- clean Ta(110), ordered monolayer of the carboxylic acid C12H24O2 (R-COOH → RCOO* + ½ H2, R = undecyl), coverage 4.35 molecules nm⁻², 1 per surface cell: BEEF-vdW on rev-vdW-DF2 geometries (remark: not checked against measurements) work function of the uncoated surface 5.01 eV
- clean Nb(110), ordered monolayer of the carboxylic acid C9H18O2 (R-COOH → RCOO* + ½ H2, R = octyl), coverage 4.34 molecules nm⁻², 1 per surface cell: optB88-vdW on rev-vdW-DF2 geometries (remark: not checked against measurements; noisy by about 0.05 eV) work function of the uncoated surface 4.71 eV
- clean Ni(111), ordered monolayer of the thiol C6HF5S (R-SH → RS* + ½ H2, R = pentafluorophenyl), coverage 2.75 molecules nm⁻², 1 per surface cell: rev-vdW-DF2 (remark: not checked against measurements) work function of the uncoated surface 5.36 eV
- bare Al(111), ordered monolayer of the alcohol C8H18O (R-OH → RO* + ½ H2, R = octyl), 4.15 molecules per nm², 2 per cell: r2SCAN+rVV10 on rev-vdW-DF2 geometries (remark: not checked against measurements) work function of the uncoated surface 4.17 eV
- pristine TiC(100), ordered monolayer of the thiol C12H26S (R-SH → RS* + ½ H2, R = dodecyl), coverage 5.36 molecules nm⁻², 1 per surface cell: optB88-vdW on rev-vdW-DF2 geometries (remark: not checked against measurements; noisy by about 0.05 eV) work function of the uncoated surface 4.69 eV
- bare Ag(111), ordered monolayer of the amine C18H39N (R-NH2 → RNH2*, R = octadecyl), 3.97 molecules per nm², 2 per cell: BEEF-vdW on rev-vdW-DF2 geometries (remark: not checked against measurements) work function of the uncoated surface 4.67 eV
- bare W(110), ordered monolayer of the carboxylic acid C13H23F3O2 (R-COOH → RCOO* + ½ H2, R = 12,12,12-trifluorododecyl), 4.04 molecules per nm², 2 per cell: rev-vdW-DF2 (remark: not checked against measurements) work function of the uncoated surface 5.12 eV
- clean Rh(111), ordered monolayer of the carboxylic acid C11H5F17O2 (R-COOH → RCOO* + ½ H2, R = 1H,1H,2H,2H-perfluorodecyl), coverage 2.3 molecules nm⁻², 1 per surface cell: optB88-vdW on rev-vdW-DF2 geometries (remark: not checked against measurements; noisy by about 0.05 eV) work function of the uncoated surface 5.47 eV
- clean β-Mo$_{2}$N(001) slab, ordered monolayer of the thiol C8H18S (R-SH → RS* + ½ H2, R = octyl), coverage 5.54 molecules nm⁻², 1 per surface cell: optB88-vdW on rev-vdW-DF2 geometries (remark: not checked against measurements; r2SCAN+rVV10's magnetism here may be an artefact; noisy by about 0.05 eV) work function of the uncoated surface 4.15 eV
- pristine RuO$_{2}$(110), ordered monolayer of the carboxylic acid C5H10O2 (R-COOH → RCOO* + H*, R = butyl, H* on a surface anion), coverage 3.4 molecules nm⁻², 2 per surface cell: r2SCAN+rVV10 on rev-vdW-DF2 geometries (remark: not checked against measurements; r2SCAN+rVV10's magnetism here may be an artefact) work function of the uncoated surface 5.62 eV
- clean Ti(0001), ordered monolayer of the carboxylic acid C7H6O2 (R-COOH → RCOO* + ½ H2, R = phenyl), coverage 3.37 molecules nm⁻², 1 per surface cell: BEEF-vdW on rev-vdW-DF2 geometries (remark: not checked against measurements; r2SCAN+rVV10's magnetism here may be an artefact) work function of the uncoated surface 4.53 eV
- pristine RuAl(110), ordered monolayer of the thiol C12H10S (R-SH → RS* + ½ H2, R = biphenyl-4-yl), coverage 3.99 molecules nm⁻², 2 per surface cell: optB88-vdW on rev-vdW-DF2 geometries (remark: not checked against measurements; r2SCAN+rVV10's magnetism here may be an artefact; noisy by about 0.05 eV) work function of the uncoated surface 4.91 eV
- bare CoSi2(111), ending in a Si-Co-Si trilayer, ordered monolayer of the phosphonic acid C4H11O3P (R-PO(OH)2 → RPO3H* + ½ H2, R = butyl), coverage 4.1 molecules nm⁻², 2 per surface cell: optB88-vdW on rev-vdW-DF2 geometries (remark: not checked against measurements; noisy by about 0.05 eV) work function of the uncoated surface 5.32 eV
- clean Ir(111), ordered monolayer of the amine C6H7N (R-NH2 → RNH2*, R = phenyl), coverage 5.24 molecules nm⁻², 2 per surface cell: optB88-vdW on rev-vdW-DF2 geometries (remark: not checked against measurements; noisy by about 0.05 eV) work function of the uncoated surface 5.78 eV
- pristine NiAl(110), ordered monolayer of the thiol C6HF5S (R-SH → RS* + ½ H2, R = pentafluorophenyl), coverage 2.89 molecules nm⁻², 1 per surface cell: optB88-vdW on rev-vdW-DF2 geometries (remark: not checked against measurements; noisy by about 0.05 eV) work function of the uncoated surface 4.90 eV
- theta-TaN(0001) terminated by Ta, ordered monolayer of the thiol C6H6S (R-SH → RS* + ½ H2, R = phenyl), coverage 4.48 molecules nm⁻², 2 per surface cell: r2SCAN+rVV10 on rev-vdW-DF2 geometries (remark: not checked against measurements) work function of the uncoated surface 5.24 eV
- clean Pt(111), ordered monolayer of the thiol C10H5F17S (R-SH → RS* + ½ H2, R = 1H,1H,2H,2H-perfluorodecyl), coverage 3.75 molecules nm⁻², 1 per surface cell: optB88-vdW on rev-vdW-DF2 geometries (remark: not checked against measurements; noisy by about 0.05 eV) work function of the uncoated surface 5.98 eV
- clean Au(111), ordered monolayer of the thiol C11H22S (R-SH → RS* + ½ H2, R = undec-10-enyl), coverage 3.92 molecules nm⁻², 2 per surface cell: BEEF-vdW on rev-vdW-DF2 geometries (remark: not checked against measurements; without the herringbone reconstruction) work function of the uncoated surface 5.39 eV
- bare TiN(100), ordered monolayer of the thiol C6HF5S (R-SH → RS* + ½ H2, R = pentafluorophenyl), 2.8 molecules per nm², 1 per cell: optB88-vdW on rev-vdW-DF2 geometries (remark: not checked against measurements; noisy by about 0.05 eV) work function of the uncoated surface 3.20 eV
- bare Mo(110), ordered monolayer of the carboxylic acid C12H22O2 (R-COOH → RCOO* + ½ H2, R = undec-10-enyl), 4.09 molecules per nm², 2 per cell: optB88-vdW on rev-vdW-DF2 geometries (remark: not checked against measurements; noisy by about 0.05 eV) work function of the uncoated surface 4.85 eV
- clean Pd(111), ordered monolayer of the amine C6H7N (R-NH2 → RNH2*, R = phenyl), coverage 4.36 molecules nm⁻², 2 per surface cell: r2SCAN+rVV10 on rev-vdW-DF2 geometries (remark: not checked against measurements; r2SCAN+rVV10's magnetism here may be an artefact) work function of the uncoated surface 5.34 eV
- clean Cu(100), ordered monolayer of the carboxylic acid C13H10O2 (R-COOH → RCOO* + ½ H2, R = biphenyl-4-yl), coverage 3.94 molecules nm⁻², 2 per surface cell: optB88-vdW on rev-vdW-DF2 geometries (remark: not checked against measurements; noisy by about 0.05 eV) work function of the uncoated surface 4.87 eV
- adsorbate-free W$_{2}$N(001) (tetragonal, β-Mo$_{2}$N prototype), ordered monolayer of the amine C12H27N (R-NH2 → RNH2*, R = dodecyl), coverage 5.46 molecules nm⁻², 1 per surface cell: BEEF-vdW on rev-vdW-DF2 geometries (remark: not checked against measurements) work function of the uncoated surface 4.18 eV